{"formula": "isolated slab with 8 metal-atom layers built from bulk ferroelectric Pca21 Hf₀.₅Zr₀.₅O₂ in the (101) orientation", "case": "polar axis c, Hf and Zr in alternate planes, at +3% biaxial strain, with 1 × (OH⁻ added on the positive face and H⁺ added on the negative face) per 39 Å² cell", "xc": "r2SCAN+rVV10", "remark": "not checked against measurements", "relaxation of the metal-layer spacing d_7,8 compared with the bulk crystal (first layer on the positive side of the polarization) [%]": -12.3}
{"formula": "isolated slab with 8 metal-atom layers built from bulk ferroelectric Pca21 ZrO₂ in the (101) orientation", "case": "polar axis c, with 1 × (OH⁻ added on the positive face and H⁺ added on the negative face) per 37 Å² cell", "xc": "r2SCAN+rVV10", "remark": "not checked against measurements", "relaxation of the metal-layer spacing d_7,8 compared with the bulk crystal (first layer on the positive side of the polarization) [%]": -10.4}
{"formula": "isolated slab with 8 metal-atom layers built from bulk ferroelectric Pca21 HfO₂ in the (101) orientation", "case": "polar axis c, with 5 H2O taken up on each face per 36 Å² cell", "xc": "r2SCAN+rVV10", "remark": "not checked against measurements; it may have no barrier to the lower form; only metastable", "relaxation of the metal-layer spacing d_7,8 compared with the bulk crystal (first layer on the positive side of the polarization) [%]": 2.6}